Simulation summary

## CuInP2S6-type monolayer of CuInP2Se6 at the transition state of uniform reversal with its dipole opposite to the polar form's, the polar form is taken with its dipole pointing up, in an applied vertical field D/ε0, positive upward, atoms held fixed
r²SCAN+rVV10 results
remark: not checked against measurements
energy relative to its polar form at 2 V/nm: 130.26 meV per 10-atom cell

## CuInP2S6-type monolayer of CuInP2S6 at the transition state of uniform reversal with its dipole opposite to the polar form's, the polar form is taken with its dipole pointing up, in an applied vertical field D/ε0, positive upward, atoms held fixed
DFT-PBEsol results
remark: not checked against measurements
energy relative to its polar form at 2 V/nm: 234.41 meV per 10-atom cell